Computed values

- a-Ta0.9Al0.1O2.4/SiGe insulator-semiconductor interface: r2SCAN with hybrid band edges (remark: a learned potential made the glass; this method failed its lab check) ΔE_c (Ta0.9Al0.1O2.4 relative to SiGe) 0.949 eV, ΔE_v (hole barrier) 3.917 eV
- MoB(110) covered by Nb(110): r2SCAN+rVV10 (remark: this method failed its lab check) ideal work of separation 4.56 J/m², effective work of adhesion min(W_sep, 2γ_metal) 4.56 J/m², equilibrium wetting angle θ_eq 33 deg
- cubic ErNiSb(110) on orthorhombic BaPdS2(110): r2SCAN+rVV10 ideal work of separation 1.50 J/m², d_min (film–substrate) 2.26 angstrom, interfacial dipole 0.75 eV
- Si-terminated CoSi(111) covered by Rh(111): r2SCAN+rVV10 equilibrium interfacial distance d_0 1.39 angstrom